DFT results

According to PBE, cubic IrCr₆Si (No. 200) has a density of 9.17 g cm⁻³, a decomposition energy ΔE_d (compound minus competing phases) of 16 meV atom⁻¹, an E_coh per atom of 4.79 eV atom⁻¹ and a Fermi-level density of states of 0.83 per eV per atom.
According to r2SCAN, NdCrO3 (Pnma) has a density of 7.05 g cm⁻³ and a decomposition energy ΔE_d (compound minus competing phases) of -115 meV atom⁻¹. Measurements on it find a density of 7.088 g/cm³ (perovskite, from unit-cell volume).
At the PBE level, monoclinic CrNaSi₂O₆ (No. 15) shows a density of 3.48 g cm⁻³, a decomposition energy ΔE_d (compound minus competing phases) of 7 meV atom⁻¹ and an E_coh per atom of 5.76 eV atom⁻¹. Measurements on it find a density of 3.55 g/cm³ (ureyite (kosmochlor)).
At the r2SCAN level, monoclinic Li₄TeO₄ (No. 12) shows a density of 3.43 g cm⁻³, a decomposition energy ΔE_d (compound minus competing phases) of 255 meV atom⁻¹ and an E_coh per atom of 3.85 eV atom⁻¹.
According to r2SCAN, trigonal V₂CH₂ (No. 164) has a density of 5.27 g cm⁻³, an E_coh per atom of 4.77 eV atom⁻¹ and a Fermi-level density of states of 0.53 per eV per atom.
At the r2SCAN level, hexagonal ZrMnS₂ (No. 194) shows a density of 5.02 g cm⁻³, a decomposition energy ΔE_d (compound minus competing phases) of 37 meV atom⁻¹, an E_coh per atom of 5.16 eV atom⁻¹ and a Fermi-level density of states of 0.07 per eV per atom.
At the r2SCAN level, tetragonal Fe₉Mn₄Mg₃As₈ (No. 99) shows a density of 6.37 g cm⁻³, a decomposition energy ΔE_d (compound minus competing phases) of 41 meV atom⁻¹, an E_coh per atom of 3.75 eV atom⁻¹ and a Fermi-level density of states of 0.29 per eV per atom.
At the r2SCAN level, rhombohedral ZnRh₂Ba (No. 166) shows a density of 8.87 g cm⁻³, a decomposition energy ΔE_d (compound minus competing phases) of 35 meV atom⁻¹, an E_coh per atom of 3.92 eV atom⁻¹ and a Fermi-level density of states of 0.55 per eV per atom.
According to r2SCAN, rhombohedral HgCa₂O₃ (No. 166) has a density of 5.74 g cm⁻³, a decomposition energy ΔE_d (compound minus competing phases) of 11 meV atom⁻¹ and an E_coh per atom of 4.53 eV atom⁻¹.
At the r2SCAN level, cubic InRu₂Lu (No. 225) shows a density of 11.77 g cm⁻³, a decomposition energy ΔE_d (compound minus competing phases) of 137 meV atom⁻¹, an E_coh per atom of 5.04 eV atom⁻¹ and a Fermi-level density of states of 1.18 per eV per atom.
At the r2SCAN level, V2O5 (Fdd2) shows a density of 2.37 g cm⁻³ and an E_coh per atom of 5.79 eV atom⁻¹. Experiment gives V2O5 (Pmmn) a cohesive energy of 5.56 eV per atom. Experiment gives V2O5 (rhombic, Pmmn) a density of 3.357 g/cm³ (291 K).
According to r2SCAN, monoclinic Li₆Sb₄S₉ (No. 12) has a density of 3.23 g cm⁻³, a decomposition energy ΔE_d (compound minus competing phases) of 41 meV atom⁻¹ and an E_coh per atom of 3.29 eV atom⁻¹.
At the r2SCAN level, trigonal Sn₂Ir₂Sc (No. 164) shows a density of 11.40 g cm⁻³, an E_coh per atom of 5.57 eV atom⁻¹ and a Fermi-level density of states of 0.28 per eV per atom.
At the r2SCAN+rVV10 level, orthorhombic Y₇Cs₃Se₁₂ (No. 58) shows a density of 4.74 g cm⁻³, a decomposition energy ΔE_d (compound minus competing phases) of 2 meV atom⁻¹ and an E_coh per atom of 5.09 eV atom⁻¹.
At the r2SCAN+D4 level, triclinic S₄B₂Br₈ (No. 2) shows a density of 3.33 g cm⁻³ and a decomposition energy ΔE_d (compound minus competing phases) of 38 meV atom⁻¹.
According to r2SCAN+rVV10, orthorhombic NiS₂ (No. 61) has a density of 4.22 g cm⁻³, a decomposition energy ΔE_d (compound minus competing phases) of 98 meV atom⁻¹, an E_coh per atom of 4.05 eV atom⁻¹ and a Fermi-level density of states of 0.11 per eV per atom. Experimentally, NiS2 (vaesite, Pa-3) has a density of 4.435 g/cm³ (298 K, X-ray cell volume).
According to r2SCAN+rVV10, orthorhombic Sn₆PtMn₆ (No. 38) has a density of 8.17 g cm⁻³, a decomposition energy ΔE_d (compound minus competing phases) of 118 meV atom⁻¹, an E_coh per atom of 3.73 eV atom⁻¹ and a Fermi-level density of states of 0.62 per eV per atom.
At the r2SCAN level, Li6BN3 (R-3m) shows a density of 1.65 g cm⁻³, a decomposition energy ΔE_d (compound minus competing phases) of 69 meV atom⁻¹ and an E_coh per atom of 3.69 eV atom⁻¹.
According to r2SCAN+rVV10, rhombohedral Hf₄As₃Te₂ (No. 160) has a density of 9.57 g cm⁻³, a decomposition energy ΔE_d (compound minus competing phases) of 7 meV atom⁻¹, an E_coh per atom of 5.65 eV atom⁻¹ and a Fermi-level density of states of 0.34 per eV per atom.
At the r2SCAN+D4 level, monoclinic PClF₂ (No. 14) shows a density of 2.17 g cm⁻³ and a decomposition energy ΔE_d (compound minus competing phases) of 39 meV atom⁻¹.
At the PBE level, monoclinic Li₃GeBO₅ (No. 4) shows a density of 3.30 g cm⁻³, a decomposition energy ΔE_d (compound minus competing phases) of 49 meV atom⁻¹ and an E_coh per atom of 5.13 eV atom⁻¹.
According to PBEsol, L21 GaCrFe₂ has a density of 8.78 g cm⁻³ and a Fermi-level density of states of 0.94 per eV per atom.
At the r2SCAN+rVV10 level, tetragonal ReBa₂O₄ (No. 139) shows a density of 8.10 g cm⁻³, a decomposition energy ΔE_d (compound minus competing phases) of -5 meV atom⁻¹ and an E_coh per atom of 5.97 eV atom⁻¹.
According to r2SCAN+rVV10, rhombohedral ZrPtSe₂S₂ (No. 166) has a density of 6.12 g cm⁻³ and an E_coh per atom of 5.05 eV atom⁻¹.